{"compound": "trigonal BaAg₂Mn(AsO₄)₂", "space_group": "P3̄, #147", "system": "neutral O vacancy", "method": "r²SCAN+rVV10", "net moment change per monovacancy (ΔM_vac) [μB]": 0.00}
{"compound": "orthorhombic ZnHfN₂", "space_group": "Pna2₁, #33", "system": "neutral Zn vacancy", "method": "r2SCAN", "net moment change per monovacancy (ΔM_vac) [μB]": 2}
{"compound": "CoIr2", "space_group": "Immm", "system": "neutral Ir vacancy", "method": "r2SCAN", "net moment change per monovacancy (ΔM_vac) [μB]": 1.55}
{"compound": "orthorhombic perovskite SrMoO₃", "space_group": "Imma, #74", "system": "neutral O vacancy", "method": "r2SCAN", "net moment change per monovacancy (ΔM_vac) [μB]": 0.60}
{"compound": "Mg2Cd3Se5", "space_group": "I-4m2", "system": "neutral Se vacancy", "method": "r²SCAN+rVV10", "net moment change per monovacancy (ΔM_vac) [μB]": 0.00}
{"compound": "monoclinic Ta₅NbC₆", "space_group": "C2/m, #12", "system": "neutral C vacancy", "method": "r2SCAN", "net moment change per monovacancy (ΔM_vac) [μB]": 0.00}
{"compound": "orthorhombic La₂MoN₃", "space_group": "Immm, #71", "system": "neutral N vacancy", "method": "r2SCAN", "net moment change per monovacancy (ΔM_vac) [μB]": 1.6}
{"compound": "trigonal SrCu₂GeSe₄", "space_group": "P3₁21, #152", "system": "neutral Se vacancy", "method": "r2SCAN", "net moment change per monovacancy (ΔM_vac) [μB]": 0.00}
{"compound": "triclinic K₂B₄O₇", "space_group": "P1̄, #2", "system": "neutral B vacancy", "method": "r2SCAN", "net moment change per monovacancy (ΔM_vac) [μB]": 1}
{"compound": "monoclinic Cd₄SiS₆", "space_group": "Cc, #9", "system": "neutral S vacancy", "method": "r2SCAN", "net moment change per monovacancy (ΔM_vac) [μB]": 0.00}
{"compound": "orthorhombic Sb₂Se₃", "system": "neutral Sb vacancy", "method": "r²SCAN+rVV10", "net moment change per monovacancy (ΔM_vac) [μB]": 1}
{"compound": "orthorhombic Ba₅Nb₅O₁₇", "space_group": "Immm, #71", "system": "neutral O vacancy", "method": "r2SCAN", "net moment change per monovacancy (ΔM_vac) [μB]": 0.00}